Calculated properties

Task: estimate the DFT-LDA result for Sr2MnGe3(PO4)6 (P-1) (compare: mixture).
Answer: volume in LDA 11.51 Å³ per atom, formation energy in LDA -2.505 eV per atom and largest moment on an atom in LDA 4.11 μB